Computed values

At the r2SCAN+rVV10 level, Sb (single atom) / free-standing pristine 1L 1H-WS₂ (where it lands) shows a Bader charge of Sb of 0.07 e, a Hirshfeld moment of Sb of 2.72 μB, a net spin moment of 3 μB and a shortest Sb-S distance of 3.63 Å.
According to r2SCAN+rVV10, one Sb atom on a free-standing 1H-WSe₂ monolayer with a top-bottom Se vacancy pair at the closest possible separation (where it lands) has a Bader charge of Sb of 0.04 e, a Hirshfeld moment of Sb of 0.23 μB, a net spin moment of 1 μB and a shortest Sb-W distance of 2.76 Å.
At the r2SCAN (VASP) level, Sb_C at the (111) intrinsic stacking fault in carbon (#227) (charge +1) shows a Bader charge of Sb (on the site nearest the fault plane) of 1.9 e, a shortest Sb-C distance (on the site nearest the fault plane) of 1.887 Å, a displacement of Sb off its site (on the site nearest the fault plane) of 0.02 Å, a Bader charge of Sb (far from the fault) of 1.9 e, a shortest Sb-C distance (far from the fault) of 1.877 Å and a displacement of Sb off its site (far from the fault) of 0.01 Å.
According to r2SCAN, antimony on a nitrogen site at an I1-type (0001) stacking fault in aluminum nitride (#186) (charge 0) has a Bader charge of Sb (on the site nearest the fault plane) of -2.19 e, a distance from Sb to its nearest atom (on the site nearest the fault plane) of 2.36 Å, a Bader charge of Sb (far from the fault) of -2.20 e, a distance from Sb to its nearest atom (far from the fault) of 2.357 Å and a relaxation volume (far from the fault) of 24.4 Å³.
At the r2SCAN on r2SCAN+rVV10 geometries level, a Sb atom (bonded to 3 I) of gaseous antimony triiodide (SbI3) (isolated molecule) shows a Bader charge of Sb (ground state) of 0.96 e and a Bader charge of Sb (with the core hole, counting its charge) of 0.88 e.
At the r2SCAN+rVV10 level, single antimony adatom on suspended monolayer HfSe₂ (1T polytype) without defects (where it lands) shows a Bader charge of Sb of 0.33 e, a Hirshfeld moment of Sb of 0.57 μB, a net spin moment of 1 μB, a shortest Sb-Se distance of 2.68 Å and a shortest Sb-Hf distance of 2.90 Å.
According to r2SCAN, an extra Sb atom in amorphous Al2O3 (charge +1, mean over cells) (remark: a learned potential made the glass) has a Bader charge of Sb (at the transition state of migration) of 0.61 e, a net spin moment (at the transition state of migration) of 0 μB, a distance from Sb to its nearest atom (at the transition state of migration) of 2.06 Å and a strain energy of the glass (at the transition state of migration) of 6.24 eV.
At the r2SCAN level, Sb-for-Ta substitution in amorphous Ta₃₆Si₁₄N₅₀ (mean over sites) (remark: a learned potential made the glass) shows a Bader charge of Sb of 1.00 e, a Bader volume of Sb of 16.1 Å³, a magnetic moment of Sb of 0.0 μB and a distance from Sb to its nearest atom of 2.11 Å.
At the r2SCAN level, an additional antimony atom in the amorphous Si₂N₂O matrix (charge 0, mean over cells) (remark: a learned potential made the glass; the guest binds to a flaw of the glass in some cells) shows a Bader charge of Sb (at the start of migration) of 0.55 e, a net spin moment (at the start of migration) of 1 μB, a distance from Sb to its nearest atom (at the start of migration) of 2.10 Å and a strain energy of the glass (at the start of migration) of 3.10 eV.
According to r2SCAN (VASP), Sb_As at the (111) intrinsic stacking fault in indium arsenide (#216) (charge 0) has a Bader charge of Sb (on the site nearest the fault plane) of -0.5 e, a shortest Sb-In distance (on the site nearest the fault plane) of 2.791 Å, a displacement of Sb off its site (on the site nearest the fault plane) of 0.01 Å, a Bader charge of Sb (far from the fault) of -0.5 e, a shortest Sb-In distance (far from the fault) of 2.789 Å and a displacement of Sb off its site (far from the fault) of 0.00 Å.
At the r2SCAN (VASP) level, antimony on an aluminum site at a coherent twin boundary (CTB) on (111) in aluminum (#225) shows a Bader charge of Sb (on the site nearest the fault plane) of -1.5 e, a shortest Sb-Al distance (on the site nearest the fault plane) of 2.901 Å, a displacement of Sb off its site (on the site nearest the fault plane) of 0.00 Å, a Bader charge of Sb (far from the fault) of -1.5 e, a shortest Sb-Al distance (far from the fault) of 2.902 Å and a displacement of Sb off its site (far from the fault) of 0.00 Å.
At the r2SCAN level, a Sb–Zn defect pair (Sb_Sn–Zn_Sn) in cassiterite (tin dioxide) (charge -1, atom: Sb with 6 O at 1.94 to 2.04 Å, part of the defect) shows a Bader charge of Sb (ground state) of 3.06 e.